DFT results

HSE06 gives V(Si)-Zn(Si) in Si (spin state with total moment 1 μB for defect charge -1 and 2 μB for defect charge -2, metastable form of the defect at charge -2) (remark: it has rearranged away from the named sites; the spin is unsure; such barriers missed their lab check, and real ones can be far lower) a classical barrier to electron trapping by the defect in charge state -1, from configuration-coordinate curves of 0.10 eV and a Marcus barrier for electron capture in charge state -1 of 0.12 eV.

HISS gives Sn on Ga's site next to a vacancy of N in wurtzite GaN in P63mc (net spin 1 μB at charge +1 and 0 μB at charge 0) (remark: such barriers missed their lab check, and real ones can be far lower) a classical barrier to electron trapping by the defect in charge state +1, from configuration-coordinate curves of 0.01 eV, a Marcus barrier for electron capture in charge state +1 of 0.00 eV and a Marcus barrier for hole capture in charge state 0 of 1.39 eV.